Simulation summary

LiCu<sub>2</sub>Rh<sub>3</sub>S<sub>6</sub> in R-3
functional: r2SCAN
remark: doubtful: the cell and its end members may not have kept one structure
E<sub>mix</sub> (ref. LiRhS<sub>2</sub> and CuRhS<sub>2</sub>, both P-3m1): 2.555 meV per atom